Computed values

According to transition-state theory with Eckart tunneling on PW6B95-D3(BJ)//ωB97X-D3(BJ), the gas-phase reaction HCl + SiH(OSiH3)3 → H2 + SiCl(OSiH3)3 (second reactant: a molecular model of a hydride; surface modeled: silica) (remark: not checked against measurements) has a log₁₀[k∞(100 °C)/(cm³ molec⁻¹ s⁻¹)] of -31.5, a log₁₀[k∞(200 °C)/(cm³ molec⁻¹ s⁻¹)] of -27.6, a log₁₀[k∞(300 °C)/(cm³ molec⁻¹ s⁻¹)] of -25.1 and a log₁₀[k∞(400 °C)/(cm³ molec⁻¹ s⁻¹)] of -23.2. At the r2SCAN+rVV10 level, rock salt AlN with Zn on 8.33% of the cation sites and O on 8.33% of the anion sites (stress-free, one quasi-random Al44Zn4N44O4 cell) (remark: this method missed its lab check) shows an energy relative to the wurtzite phase of 326.0 meV per formula unit. At the r2SCAN on HSE06 geometries level, O_{i} in ordered Hf0.5Zr0.5O2 (Pc, No. 7) (polar orthorhombic phase, Hf and Zr in alternate (001) planes, charge +1, spin 1/2, about C1 symmetry, nucleus: Zr with 7 O at 2.03 to 2.28 Å, 4.57 Å from the atom with the most spin) (remark: this charge is never the stable one; the isotropic part is numerically unsure by about 3 MHz; the isotropic part lacks core polarization; in a test radical the isotropic part was over 25% off the all-electron value) shows an isotropic hyperfine parameter a for zirconium-91 of -7.24 MHz. At the LAK on r2SCAN geometries level, an O atom (bonded to 2 In, 1 Ga and 1 Zn; 3.84 Å from the defect) at interstitial H (charge -1; as H on metal; nearest metals In at 1.7 Å, In at 2.1 Å, Zn at 2.9 Å, Ga at 3.0 Å and In at 3.1 Å) in amorphous indium gallium zinc oxide with an atomic ratio of In:Ga:Zn = 4:2:3 (remark: such values missed their lab check; a learned potential made the glass; usually not the lowest form at this charge) shows a ¹⁷O quadrupolar coupling constant C_Q of 2.43 MHz. At the RPBE level, interstitial H at the Σ3 (112)[1-10] symmetric tilt grain boundary in fluorite CoSi2 (1 solute atom per 1.04 nm²) (remark: not checked against measurements; the fracture surfaces are metastable) shows a Rice-Wang change in cleavage work per impurity atom (negative when embrittling), impurity at its minimum-energy site on either cleaved surface of -1.01 eV. At the RPBE + defect scattering theory level, Si on Al's site in CuAl (C2/m) (the 2d Al site, cell with β = 125°) (remark: not checked against measurements) shows a direction-averaged residual resistivity per atomic percent in the dilute limit of 2.17 μΩ cm per at.%. According to harmonic transition-state theory on RPBE//rev-vdW-DF2, Ta(CH3)3(NH3)Cl2* → Ta(CH3)3Cl2* + NH3* on the N-terminated ε-TaN(10-11) surface (remark: the barrier may be far too high, as the path may not begin at the reactant's lowest pose) has a log10(k1/s⁻¹), forward step, T = 200 °C of 6.2, a log10(k1/s⁻¹), forward step, T = 300 °C of 7.6, a log10(k1/s⁻¹), forward step, T = 400 °C of 8.6 and a common logarithm of the rate constant of the back reaction in s⁻¹ per site, at 300 °C and unit coverages of -4.9. At the B2GP-PLYP-D3(BJ)//ωB97X-D3(BJ) level, gaseous Cp (name: cyclopentadienyl radical) (remark: not checked against measurements) shows a VIE of 8.31 eV, a vertical first electron affinity of 1.66 eV and a first VDE of the corresponding monoanion of 2.02 eV. At the ωB97X-D3(BJ) level, gaseous OsO2Cl2⁺ (doublet, cation of: dichlorodioxoosmium) shows a Hirshfeld charge on Os of 0.88 e, a charge on each oxygen atom by Hirshfeld partitioning of -0.08 e, a charge on each chlorine atom by Hirshfeld partitioning of 0.14 e, a Hirshfeld spin population ρ_spin(Os) of 0.53, a Hirshfeld Nα − Nβ for each O atom of 0.07 and a Hirshfeld Nα − Nβ for each Cl atom of 0.16. According to B2GP-PLYP-D3(BJ)//ωB97X-D3(BJ), the dissociation of gaseous Ge(SH) into Ge and SH (remark: not checked against measurements; an atom's spin-orbit lowering may be too small) has a bond cleavage energy at 0 K of 3.32 eV. At the r2SCAN+rVV10//rev-vdW-DF2 level, N–O bond cleavage in adsorbed NO, leaving N* and O*, on CoAl(110) with mixed Al/Co termination (remark: the same calculation in rev-vdW-DF2 missed its lab check; the slab's lower magnetic state isn't used) shows a forward activation barrier from the adsorbed reactant of 0.27 eV. At the transition-state theory on r2SCAN+rVV10 level, one Au atom adsorbed on bare NiSi(010) (Pnma, b < a and b < c) (remark: this method missed its lab check on barriers; a lower route may have been missed; the thin slab distorts; the surface is metastable, as it has a lower form) shows a site-to-site jump frequency per path along the second-easiest direction at 25 °C of 9.2e-10 s⁻¹, a site-to-site jump frequency per path along the second-easiest direction at 100 °C of 1.8e-05 s⁻¹, a site-to-site jump frequency per path along the second-easiest direction at 250 °C of 1.4 s⁻¹ and a site-to-site jump frequency per path along the second-easiest direction at 400 °C of 700 s⁻¹. At the RPBE on rescaled r2SCAN geometries level, diffusion of interstitial O in Ta (Im-3m, No. 229) (remark: the same calculation in r2SCAN missed its lab check on diffusivities) shows an activation barrier for 3D migration neglecting zero-point vibrational energy of 0.88 eV and a 3D diffusion barrier with r2SCAN zero-point correction of 0.86 eV. At the rev-vdW-DF2 level, the Al(CH3)2Cl + IrF6 → Al(CH3)2ClF + IrF5 reaction with all species adsorbed on Al/Ir-terminated IrAl(110) (remark: this method missed its lab check; the surface itself rearranges; further bonds break past the saddle) shows an activation energy relative to the separately adsorbed reactants of 0.28 eV. According to r2SCAN on r2SCAN+rVV10 geometries, the reaction Si-O + HF → Si-F + H-O of one molecule with one Si-O bond in compacted SiO2 glass (lowest among the bonds of this kind examined) (remark: the same calculation in r2SCAN+rVV10 missed its lab check on reaction energies; the glass is a bond-switching model) has a product-state energy with the free molecule plus empty glass as the zero of energy (negative = more stable) of -1.08 eV. At the DD-r2SCAN level, the C_{i}-H_{i} complex in Si (total magnetic moment 0 μB for q = +1 and 1 μB for q = 0) (remark: such values missed their lab check) shows a vertical optical emission energy, conduction band to defect, charge +1 before capture of 0.55 eV, an optical ionization energy (vertical) for electron detrapping from charge 0 of 0.82 eV, a vertical optical emission energy, defect to valence band, charge 0 before capture of 0.33 eV and a vertical photoionization energy for hole emission from charge state +1 of 0.60 eV. According to rev-vdW-DF2, aniline adsorbed on bare RuAl(110) (associative (non-dissociative) adsorption at 1.00 nm⁻²) (remark: the same calculation in r2SCAN+rVV10 missed its lab check) has an adsorption energy (negative if bound) of -2.15 eV. At the scalar-relativistic PBE0 level, a pair of neutral Ru and Bi atoms in vacuum (lowest electronic state found, head-on collision, vs. center-of-mass energy) (remark: not checked against measurements; lacks spin-orbit coupling, which matters here) shows a distance of closest approach at 1 eV of 2.034 Å, a distance of closest approach at 3 eV of 1.939 Å, a distance of closest approach at 10 eV of 1.766 Å, a distance of closest approach at 30 eV of 1.546 Å and a distance of closest approach at 100 eV of 1.269 Å. According to DFT-r2SCAN, a Ga atom (bonded to 4 O; 2.39 Å from the defect) at interstitial H (charge -1; as a hydroxyl; nearest metals Ga at 2.4 Å, In at 2.6 Å, Zn at 2.9 Å, Ga at 3.1 Å and Ga at 3.3 Å) in amorphous indium gallium zinc oxide with an atomic ratio of In:Ga:Zn = 1:1:2 (remark: not checked against measurements; a learned potential made the glass; metals trap two of the electrons, and in HSE06 such forms are almost never as stable as charge +1; includes a lasting rearrangement of the glass; without the cell's charged background, about 0.2 eV higher per unit of positive charge; with the core hole its sign may differ) has an initial-state Ga 1s core-level binding energy shift relative to the Ga average in the defect-free film of 0.01 eV and a change in the atom's initial-state Ga 1s binding energy on introducing the defect of 0.38 eV. According to a collision-limit estimate on ωB97M(2)//PBE0-D3(BJ), the gas-phase reaction RuCl2 → RuCl + Cl (remark: not checked against measurements; spin-orbit coupling is treated only roughly) has a log10 of an upper bound on the high-pressure rate constant in s⁻¹ at 200 °C of -27.4, a log10 of an upper bound on the high-pressure rate constant in s⁻¹ at 300 °C of -19.7 and a log10 of an upper bound on the high-pressure rate constant in s⁻¹ at 400 °C of -14.3. At the HSE06 on r2SCAN geometries level, an O atom (bonded to 4 In; 2.86 Å from the defect) at interstitial H (charge -1; as H on metal; nearest metals Ga at 1.9 Å, In at 2.0 Å, Zn at 2.5 Å, In at 3.0 Å and In at 3.1 Å) in amorphous indium gallium zinc oxide with an atomic ratio of In:Ga:Zn = 2:1:1 (remark: such values missed their lab check; a learned potential made the glass; usually not the lowest form at this charge) shows a ¹⁷O quadrupolar coupling constant C_Q of 2.47 MHz. At the ωB97M-V//PBE0-D3(BJ) level, the gas-phase reaction BiCl2(NEtMe) → BiCl2 + NEtMe (remark: not checked against measurements) shows a BDE at 298 K of 181.5 kJ/mol, a Gibbs free energy of reaction at 298 K and 1 bar of 125 kJ/mol, a Gibbs free energy of reaction at 500 K and 1 bar of 86 kJ/mol and a Gibbs free energy of reaction at 700 K and 1 bar of 47 kJ/mol. At the LAK on r2SCAN geometries level, an O atom (bonded to 3 In and 1 Zn at 1.98 to 2.27 Å) in amorphous indium gallium zinc oxide with an atomic ratio of In:Ga:Zn = 2:2:1 (melt-quench model no. 5, without defects) (remark: such values missed their lab check; a learned potential made the glass) shows a ¹⁷O quadrupolar coupling constant C_Q of 1.06 MHz. According to scalar-relativistic PBE0, a pair of neutral Li and Ge atoms in vacuum (lowest electronic state found, relative to the separated-atom limit) (remark: not checked against measurements) has a pair interaction energy at an interatomic distance of 0.07 Å of 11630.9 eV, a pair interaction energy at an interatomic distance of 0.1 Å of 6806.9 eV, a pair interaction energy at an interatomic distance of 0.125 Å of 4741.9 eV, a pair interaction energy at an interatomic distance of 0.15 Å of 3447.7 eV, a pair interaction energy at an interatomic distance of 0.2 Å of 1966.4 eV and a pair interaction energy at an interatomic distance of 0.25 Å of 1209.6 eV.